1. Sc<sub>3</sub>CdC [Pm-3m]: vdW-DF-cx bulk modulus 100 GPa
2. K4I3Cl [Im-3m]: PBEsol bulk modulus 16 GPa
3. YAl<sub>3</sub>N<sub>4</sub> [Cmmm]: PBE bulk modulus 209 GPa
4. Al2B2N3P [Cm]: PET-MAD-S 1.6 (machine-learned potential) bulk modulus 153 GPa
5. Cs<sub>5</sub>AgSeS<sub>2</sub> [Cm]: PET-OMAD-S+D3(BJ) (machine-learned potential) bulk modulus 15 GPa
6. SnSi<sub>3</sub>Ge<sub>4</sub> [P-43m]: GFN1-xTB (tight binding) bulk modulus 75 GPa
7. Mg<sub>3</sub>Cd<sub>5</sub>S<sub>8</sub> [Pm]: PET-OMAD-S+D3(BJ) (machine-learned potential) bulk modulus 63 GPa
8. In<sub>2</sub>AlGaO<sub>6</sub> [Cm]: MACE-MPA-0+D3(BJ) (machine-learned potential) bulk modulus 153 GPa
9. TaNbV2O10 [P1]: PBEsol bulk modulus 142 GPa
10. zinc-blende CdTe [F-43m]: PBEsol+D3(BJ) bulk modulus 46 GPa; vs experiment: bulk modulus 42.4 GPa (zincblende)
11. CoCu<sub>2</sub> [Fm-3m]: MACE-MPA-0 (machine-learned potential) bulk modulus 88 GPa
12. TiVSi<sub>2</sub> [Cmmm]: PBEsol bulk modulus 160 GPa